Calculated properties

According to r²SCAN, A15 Zr3Au has a high-energy cut-off of the phonon spectrum of 29 meV.
According to PBEsol with spin–orbit coupling, BaIr2B2 in I4/mmm has a high-energy cut-off of the phonon spectrum of 84 meV.
According to r²SCAN, C15 LaMg2 in Fd-3m has a high-energy cut-off of the phonon spectrum of 37 meV.
According to PBEsol with spin–orbit coupling, SrMg2Pt in Cmcm has a high-energy cut-off of the phonon spectrum of 34 meV.
At the r²SCAN level, MgRhIr2 in Imm2 shows a high-energy cut-off of the phonon spectrum of 50 meV.
At the PBEsol with spin–orbit coupling level, LaIrIn5 in P4/mmm shows a high-energy cut-off of the phonon spectrum of 23 meV.
According to r²SCAN, NbNiAs2 in Pnma has a high-energy cut-off of the phonon spectrum of 36 meV.
At the r²SCAN level, ScNbB4 in Immm shows a high-energy cut-off of the phonon spectrum of 110 meV.
At the r²SCAN level, Sc3RhGaAl2Ge2 in Amm2 shows a high-energy cut-off of the phonon spectrum of 46 meV.
At the r²SCAN level, HfRh4Zn2In in P4/mmm shows a high-energy cut-off of the phonon spectrum of 30 meV.
At the r²SCAN level, Zr3Rh2PdZn3 in P-62m shows a high-energy cut-off of the phonon spectrum of 29 meV.
At the r²SCAN level, Pd4Au3In in I4/mmm shows a high-energy cut-off of the phonon spectrum of 23 meV.
According to r²SCAN, LaNi2As2 in P4/nmm has a high-energy cut-off of the phonon spectrum of 31 meV.
At the r²SCAN level, TiZnGaAl in Pmmm shows a high-energy cut-off of the phonon spectrum of 44 meV.
At the r²SCAN level, TiCoGa5 in P4/mmm shows a high-energy cut-off of the phonon spectrum of 38 meV.
At the r²SCAN level, Sr3Pd4Ge4 in Immm shows a high-energy cut-off of the phonon spectrum of 29 meV.